Sc4PdCu2Ga (R-3m), +1% biaxial (11-20) strain at constant perpendicular cell length | DFT (PBEsol) | electronic density of states near the Fermi level (within about 0.2 eV): 0.753 states/eV per atom | strain energy per atom: 2.227 meV atom⁻¹ | direction-averaged in-plane stress σip (positive for tension): 2.231 GPa